crystal; space group; case; theory; remark; result
orthorhombic HfO2; #29; Y substituting for Hf, charge +1, spin 1, about C1 symmetry, nucleus: O with 3 Hf at 2.07 to 2.18 Å, 6.69 Å from the atom with the most spin; HSE06; "a lower, rearranged state exists; the defect's images may have set the spin's place; the electron may be partly the host's own"; "¹⁷O isotropic hyperfine coupling constant -3.29 MHz; electron–nuclear dipolar coupling constant T for ¹⁷O (A∥ = A_iso + 2T) -3.56 MHz; electric quadrupole interaction constant eQV_zz/h of O-17 0.92 MHz; EFG asymmetry parameter η 0.69; ∫(ρ↑ − ρ↓) dV over the atom's Voronoi cell 0.040 electrons; s-projected spin magnetization within the atom's PAW sphere 0.001 electrons"
theta-Al2O3; #12; defect pair of Si substituting for Al and N substituting for O, charge +1, spin 1/2, on the Al site with 4 O at a mean 1.77 Å and the O site with 3 Al at a mean 1.79 Å, about C1 symmetry, nucleus: O with 3 Al at 1.76 to 1.86 Å, 2.89 Å from the atom with the most spin; r²SCAN on HSE06 geometries; in a test radical the isotropic part was over 25% off the all-electron value; "¹⁷O isotropic hyperfine coupling constant -3.73 MHz; electron–nuclear dipolar coupling constant T for ¹⁷O (A∥ = A_iso + 2T) -4.54 MHz"
monoclinic ZrO2; -; defect pair of Ta substituting for Zr and La substituting for Zr, charge +1, spin 1/2, about C1 symmetry, nucleus: O with 1 Ta at 2.02 Å, 1 Zr at 2.08 Å, 1 O at 2.09 Å and 1 La at 2.40 Å, 2.09 Å from the atom with the most spin; HSE06; a lower, rearranged state exists; "¹⁷O isotropic hyperfine coupling constant -58.3 MHz; electron–nuclear dipolar coupling constant T for ¹⁷O (A∥ = A_iso + 2T) -65.6 MHz; electric quadrupole interaction constant eQV_zz/h of O-17 -6.02 MHz; EFG asymmetry parameter η 0.69; ∫(ρ↑ − ρ↓) dV over the atom's Voronoi cell 0.392 electrons; s-projected spin magnetization within the atom's PAW sphere 0.010 electrons"
HfZrO4; #7; defect pair of Si substituting for Hf and N substituting for O, polar orthorhombic phase, Hf and Zr in alternate (001) planes, charge 0, spin 1/2, on the O site with 2 Hf and 1 Zr at a mean 2.11 Å, about C1 symmetry, nucleus: O with 2 Zr at 2.11 to 2.34 Å and 2 Hf at 2.15 to 2.22 Å, 2.9 Å from the atom with the most spin; HSE06; this charge is never the stable one; "¹⁷O isotropic hyperfine coupling constant -6.52 MHz; electron–nuclear dipolar coupling constant T for ¹⁷O (A∥ = A_iso + 2T) -2.88 MHz; electric quadrupole interaction constant eQV_zz/h of O-17 -1.53 MHz; EFG asymmetry parameter η 0.30; ∫(ρ↑ − ρ↓) dV over the atom's Voronoi cell 0.016 electrons; s-projected spin magnetization within the atom's PAW sphere 0.001 electrons"